DFT results

At the DFT-r2SCAN level, the (111) surface of NiIr3Ge4 (Pm) (no spin) shows a surface energy σ of 1.68 J m⁻².
At the r2SCAN+U level, the (310) face of spinel nickel germanate shows a surface energy σ of 1.95 J m⁻².